B6N5P (space group R32), at 1 GPa | rev-vdW-DF2 | directional harmonic mean hole mass ⟨1/mh*⟩⁻¹ 0.457 mₑ